Simulation summary

With PBEsol (partly with r²SCAN force constants) + T-matrix and Boltzmann transport, we obtain for a B dopant on an In site in GaInZnO4 (R3m, rhombohedral) (ordered supercell, q = +3, 1 unpaired electron, off-site B, no phonon–carrier scattering, 1×10²⁰ cm⁻³) (remark: the same calculation in r2SCAN missed its lab check on dopants that give free carriers; the defect's scattering is probably a little low; leaves out scattering by the defect's spin or reorientation; the real, disordered material conducts heat much less well) a mean phonon-defect scattering rate (0.5 THz) of 0.28 ns⁻¹, a mean phonon-defect scattering rate (1 THz) of 4.5 ns⁻¹, a mean phonon-defect scattering rate (1.5 THz) of 22 ns⁻¹, a mean phonon-defect scattering rate (2 THz) of 110 ns⁻¹, a mean phonon-defect scattering rate (3 THz) of 120 ns⁻¹ and a mean phonon-defect scattering rate (4 THz) of 140 ns⁻¹.
Calculations on a H interstitial defect in zincblende ZnSe (F-43m, cubic) (net charge +1 per defect, number density 1 x 10^20/cm^3, scattering by free charge carriers excluded) with PBEsol (partly with r²SCAN force constants) + T-matrix and Boltzmann transport (remark: the same calculation in r2SCAN missed its lab check on dopants that give free carriers; the defect's scattering is probably a little low; rough, as an atom is too loosely held to be harmonic) yield a mean phonon-defect scattering rate (0.5 THz) of 0.67 ns⁻¹, a mean phonon-defect scattering rate (1 THz) of 46 ns⁻¹, a mean phonon-defect scattering rate (1.5 THz) of 59 ns⁻¹, a mean phonon-defect scattering rate (2 THz) of 44 ns⁻¹ and a mean phonon-defect scattering rate (3 THz) of 26 ns⁻¹.
Calculations on interstitial Co in wurtzite AlN (P63mc) (charge -1, no free-carrier scattering, 1e20 defects/cm³) with PBEsol (partly with r²SCAN force constants) + T-matrix and Boltzmann transport (remark: the same calculation in r2SCAN missed its lab check on dopants that give free carriers; the defect's scattering is probably a little low; from a small supercell, whose images affect the defect strongly) yield a mean phonon-defect scattering rate (2 THz) of 1.3 ns⁻¹, a mean phonon-defect scattering rate (3 THz) of 11 ns⁻¹, a mean phonon-defect scattering rate (4 THz) of 110 ns⁻¹, a mean phonon-defect scattering rate (6 THz) of 110 ns⁻¹, a mean phonon-defect scattering rate (8 THz) of 140 ns⁻¹ and a mean phonon-defect scattering rate (12 THz) of 150 ns⁻¹.
With r²SCAN + T-matrix and Boltzmann transport, we obtain for a Mn dopant on an In site in bixbyite In2O3 (Ia-3, cubic) (C2 In site, charge state +1, 3 unpaired electrons, phonon scattering by free carriers neglected, 1e20 cm⁻³ defects) (remark: this method missed its lab check on dopants that give free carriers; the defect's scattering is probably a little low; leaves out scattering by the defect's spin or reorientation) a mean phonon-defect scattering rate (0.5 THz) of 0.017 ns⁻¹, a mean phonon-defect scattering rate (1 THz) of 0.27 ns⁻¹, a mean phonon-defect scattering rate (1.5 THz) of 1.4 ns⁻¹, a mean phonon-defect scattering rate (2 THz) of 4.7 ns⁻¹, a mean phonon-defect scattering rate (3 THz) of 36 ns⁻¹ and a mean phonon-defect scattering rate (4 THz) of 52 ns⁻¹.
With r²SCAN + T-matrix and Boltzmann transport, we obtain for a Mn dopant on a Hf site in monoclinic HfO2 (P2_1/c, monoclinic) (charge state -2, 5 unpaired electrons, free-carrier scattering neglected, defect concentration 1 × 10²⁰ cm⁻³) (remark: this method missed its lab check on dopants that give free carriers; the defect's scattering is probably a little low; leaves out scattering by the defect's spin or reorientation; the host's anharmonic force constants fit less well than usual) a mean phonon-defect scattering rate (1.5 THz) of 3.3 ns⁻¹, a mean phonon-defect scattering rate (2 THz) of 10 ns⁻¹, a mean phonon-defect scattering rate (3 THz) of 36 ns⁻¹, a mean phonon-defect scattering rate (4 THz) of 58 ns⁻¹, a mean phonon-defect scattering rate (6 THz) of 49 ns⁻¹ and a mean phonon-defect scattering rate (8 THz) of 90 ns⁻¹.
With r²SCAN + T-matrix and Boltzmann transport, we obtain for a Nb dopant on a Si site in 4H-SiC (4H polytype, quasi-cubic Si site, q = 0, spin moment 1 μ_B, defect density 1e20 cm⁻³) (remark: this method missed its lab check; leaves out scattering by the defect's spin or reorientation; rough, as its electronic state depends on the k-points; the force constants are rough) a mean phonon-defect scattering rate (2 THz) of 1.4 ns⁻¹, a mean phonon-defect scattering rate (3 THz) of 45 ns⁻¹, a mean phonon-defect scattering rate (4 THz) of 270 ns⁻¹, a mean phonon-defect scattering rate (6 THz) of 130 ns⁻¹, a mean phonon-defect scattering rate (8 THz) of 97 ns⁻¹ and a mean phonon-defect scattering rate (12 THz) of 84 ns⁻¹.
Calculations on an Al interstitial defect in c-BP (net charge +2, 1 unpaired e⁻, 1E20 defects/cc, free-carrier scattering omitted) with r²SCAN + T-matrix and Boltzmann transport (remark: this method missed its lab check on dopants that give free carriers; leaves out scattering by the defect's spin or reorientation; the force constants are rough; sensitive to a small gap between the defect's levels) yield a mean phonon-defect scattering rate (1.5 THz) of 0.056 ns⁻¹, a mean phonon-defect scattering rate (2 THz) of 0.19 ns⁻¹, a mean phonon-defect scattering rate (3 THz) of 1.1 ns⁻¹, a mean phonon-defect scattering rate (4 THz) of 4.9 ns⁻¹, a mean phonon-defect scattering rate (6 THz) of 70 ns⁻¹ and a mean phonon-defect scattering rate (8 THz) of 130 ns⁻¹.
Calculations on substitutional Mn in diamond cubic Si (charge state +1, 2 unpaired electrons, free-carrier scattering neglected, defect concentration 1 × 10²⁰ cm⁻³) with PBEsol (partly with r²SCAN force constants) + T-matrix and Boltzmann transport (remark: the same calculation in r2SCAN missed its lab check on dopants that give free carriers; leaves out scattering by the defect's spin or reorientation; from a small supercell, whose images affect the defect strongly; sensitive to a small gap between the defect's levels) yield a mean phonon-defect scattering rate (1 THz) of 0.39 ns⁻¹, a mean phonon-defect scattering rate (1.5 THz) of 2.3 ns⁻¹, a mean phonon-defect scattering rate (2 THz) of 12 ns⁻¹, a mean phonon-defect scattering rate (3 THz) of 130 ns⁻¹, a mean phonon-defect scattering rate (4 THz) of 110 ns⁻¹ and a mean phonon-defect scattering rate (6 THz) of 110 ns⁻¹.
Calculations on an Al interstitial defect in alpha-Ga2O3 (net charge +3 per defect, number density 1 x 10^20/cm^3, scattering by free charge carriers excluded) with r²SCAN + T-matrix and Boltzmann transport (remark: this method missed its lab check on dopants that give free carriers; the defect's scattering is probably a little low) yield a mean phonon-defect scattering rate (1.5 THz) of 9.8 ns⁻¹, a mean phonon-defect scattering rate (2 THz) of 36 ns⁻¹, a mean phonon-defect scattering rate (3 THz) of 270 ns⁻¹, a mean phonon-defect scattering rate (4 THz) of 190 ns⁻¹, a mean phonon-defect scattering rate (6 THz) of 170 ns⁻¹ and a mean phonon-defect scattering rate (8 THz) of 230 ns⁻¹.
Calculations on substitutional Re in C (Fd-3m, cubic) (charge state +1, 2 unpaired electrons, free-carrier scattering neglected, defect concentration 1 × 10²⁰ cm⁻³) with PBEsol (partly with r²SCAN force constants) + T-matrix and Boltzmann transport (remark: the same calculation in r2SCAN missed its lab check on dopants that give free carriers; leaves out scattering by the defect's spin or reorientation; from a small supercell, whose images affect the defect strongly) yield a mean phonon-defect scattering rate (4 THz) of 1200 ns⁻¹, a mean phonon-defect scattering rate (6 THz) of 59 ns⁻¹, a mean phonon-defect scattering rate (8 THz) of 40 ns⁻¹, a mean phonon-defect scattering rate (12 THz) of 75 ns⁻¹, a mean phonon-defect scattering rate (16 THz) of 170 ns⁻¹ and a mean phonon-defect scattering rate (24 THz) of 120 ns⁻¹.
With r²SCAN + T-matrix and Boltzmann transport, we obtain for interstitial Zn in zinc-blende AlP (F-43m) (charge +2, no free-carrier scattering, 1e20 defects/cm³) (remark: this method missed its lab check on dopants that give free carriers; the defect's scattering is probably a little low) a mean phonon-defect scattering rate (1 THz) of 0.25 ns⁻¹, a mean phonon-defect scattering rate (1.5 THz) of 1.8 ns⁻¹, a mean phonon-defect scattering rate (2 THz) of 9.7 ns⁻¹, a mean phonon-defect scattering rate (3 THz) of 200 ns⁻¹, a mean phonon-defect scattering rate (4 THz) of 120 ns⁻¹ and a mean phonon-defect scattering rate (6 THz) of 120 ns⁻¹.
With r²SCAN + T-matrix and Boltzmann transport, we obtain for a C dopant on an Al site in sapphire (Al2O3) (net charge -1 per defect, number density 1 x 10^20/cm^3, scattering by free charge carriers excluded) (remark: this method missed its lab check on dopants that give free carriers; the defect's scattering is probably a little low) a mean phonon-defect scattering rate (2 THz) of 0.85 ns⁻¹, a mean phonon-defect scattering rate (3 THz) of 4.5 ns⁻¹, a mean phonon-defect scattering rate (4 THz) of 17 ns⁻¹, a mean phonon-defect scattering rate (6 THz) of 170 ns⁻¹, a mean phonon-defect scattering rate (8 THz) of 170 ns⁻¹ and a mean phonon-defect scattering rate (12 THz) of 190 ns⁻¹.